Formula  Symmetry  Method  Nearest neighbours (Ir–Ga) [Å]  Nearest neighbours (Mg–Ir) [Å]  Nearest neighbours (Y–Ga) [Å]
Y₂MgIr₄Ga₃  P4̄m2, tetragonal  r²SCAN  2.43  2.56  3.15